Calculated properties

HSE06 ΔSCF on r²SCAN geometries gives As on Si's site next to Mg on Si's site in alpha-quartz SiO2 (P3221) (charge -1, atom: Mg with 4 O at 1.86 to 1.99 Å, part of the defect) (remark: such values missed their lab check, which had only other elements; the frozen core may make Mg's shifts 10 to 20% too large) a Mg 2p binding energy minus that of magnesium substituting for silicon in charge state -2 of 1.29 eV.

rev-vdW-DF2 predicts that H-precovered Ru(0001) (7.9 H per nm²) with adsorbed RuO4 (1.02 nm² cell) (remark: an adsorbed state may be short-lived; it may split as it lands) has a Bader charge on the adsorbate (net) of -2.08 e, an adsorption-induced work function change of 0.17 eV and a highest harmonic vibrational frequency of the adsorbate of 616 cm-1.

HSE06 on r²SCAN geometries gives a Ga atom (neighbours O at 1.85, 1.86 and 1.86 Å; H at 1.61 Å; nearest metal Ga at 3.08 Å; 1.61 Å from the defect) at an O vacancy holding one H (charge +1; as H on metal; the missing O was bonded to 1 In, 2 Ga and 1 Zn; nearest metals Ga at 2.0 Å, Ga at 2.2 Å, Zn at 2.2 Å, In at 2.6 Å and Ga at 2.9 Å) in amorphous InGaZnO_x (In/Ga/Zn molar ratio 2/3/1) (remark: such values missed their lab check; a learned potential made the glass; includes a lasting rearrangement of the glass) a ⁷¹Ga quadrupolar coupling constant C_Q of 22.8 MHz and an asymmetry η_Q of the quadrupole coupling tensor of 0.47.

r²SCAN+rVV10//rev-vdW-DF2 gives the elementary step HBr(ads) + O(ads) → OH(ads) + Br(ads) on Mo(321) (remark: the same calculation in rev-vdW-DF2 missed its lab check) a transition-state energy relative to the separately adsorbed reactants of 0.10 eV.

PBE0-D3(BJ) gives gaseous SiMe3(Me-amd) (Me-amd: N,N'-dimethylacetamidinato) a permanent electric dipole moment of 2.16 D, a HOMO energy, E_HOMO of -6.00 eV, a theoretical HOMO-LUMO energy gap of 5.69 eV, a zero-point energy (ZPE) of 637.9 kJ/mol, an absolute entropy at 298 K (standard state) of 506 J/(mol K) and a harmonic frequency of the strongest IR band of 1724 cm-1.

ωB97X-D3(BJ) gives the transition state of the gas-phase reaction HfCpCl3 + Si(OOH)(OSiH3)3 → Hf(OOSi(OSiH3)3)CpCl2 + HCl (singlet path; second reactant: a molecular model of a hydroperoxide; surface modeled: silica) (remark: another of the model's groups binds in the highest saddle, which may lie too low) a length of the developing hydrogen–chlorine bond of 1.42 Å and a H–Cl Mayer bond order (forming bond) of 0.69.

r²SCAN gives the B interstitial (B_i) in c-Si (in the lowest form on its migration path) (remark: a rival form or path lies close; this method missed its lab check) an Ω_rel for q = +1 with E_F at the valence-band maximum of -3.6 Å³ and a relaxation volume at charge +1, Fermi level at the bottom of the conduction band of -6.4 Å³.

ωB97M-V with measured sublimation enthalpies gives the reaction IrCp(CO)2(g) + 5/4 NH3(g) → Ir(s) + 3/4 CpH(g) + 5/4 HCN(g) + 2 CO(g) + 3/2 H2(g) (remark: this method missed its lab check) a ΔH(298 K) of reaction of 2.83 eV.